{"formula": "Mg4InSb", "sg": "R-3m", "xc": "PBE", "near-Fermi-level density of states (DOS, window half-width ≈ 0.4 eV) [states/eV per atom]": 0.208}
{"formula": "ordered In₀.₅Al₀.₅P₀.₅As₀.₅", "sg": "R3m, #160", "case": "(112̄0) facet, film 8.2 angstroms in thickness", "xc": "PBEsol", "ionization energy [eV]": 5.34}
{"formula": "La8SnPb5", "sg": "I-4", "xc": "MACE-MPA-0 (machine-learned potential)", "transverse acoustic velocity vT in polycrystalline form [km/s]": 1.680, "Debye temperature ΘD from the average sound velocity [K]": 170.4}
{"formula": "Pt2Ni2GeSi3", "sg": "Pm", "case": "neutral Pt vacancy (site 2 of 2), 32-atom cell, from the pure elements", "xc": "PBEsol", "formation enthalpy [eV]": 2.04}
{"formula": "Nb₂WMo₂", "sg": "C2/m, #12", "case": "(110) facet, film 4.2 angstroms in thickness", "xc": "PET-MAD-S 1.6 (machine-learned potential)", "E_surf [J/m2]": 2.88}
{"formula": "τ-Ni₂₃B₆", "case": "neutral nickel self-interstitial (Niᵢ), 29-atom cell, B-rich growth conditions", "xc": "PET-OMat-S (machine-learned potential)", "formation enthalpy [eV]": 1.57}
{"formula": "InAlSbBi", "sg": "R3m, #160", "case": "(112̄0) facet, film 9.2 angstroms in thickness", "xc": "PET-OMat-S (machine-learned potential)", "E_surf [J/m2]": 0.36}
{"formula": "tungsten monocarbide", "sg": "P6₃/mmc, #194", "case": "(101̄0) facet, film 5.1 angstroms in thickness", "xc": "PBE", "E_vac − EF [eV]": 4.72, "observed": "WC (P-6m2): work function 3.7 eV"}
{"formula": "ordered Cd₀.₇₅Hg₀.₂₅Se", "sg": "R3m, #160", "case": "neutral selenium vacancy (VSe) (site 1 of 4), simulation box of 32 atoms", "xc": "PBEsol", "average nearest-neighbor outward relaxation at the defect site [angstrom]": -0.262, "maximum atomic displacement in the host lattice [angstrom]": 0.802}
{"formula": "Ti₂HfCN₂", "sg": "P3̄m1, #164", "case": "(101̄0) facet, film 8.0 angstroms in thickness", "xc": "WC", "remark": "doubtful: it includes the strain energy of another functional's geometry", "E_surf [J/m2]": 3.39}
{"formula": "SnGe2N4", "sg": "I-42d", "xc": "MACE-MPA-0 (machine-learned potential)", "polycrystalline longitudinal sound velocity [km/s]": 6.543, "transverse acoustic velocity vT in polycrystalline form [km/s]": 3.347, "Debye temperature ΘD from the average sound velocity [K]": 475.9}
{"formula": "Rb2CO3", "sg": "P63/mcm", "case": "(10-11) surface, 4.1 Å film", "xc": "revPBE", "ionization energy [eV]": 3.28}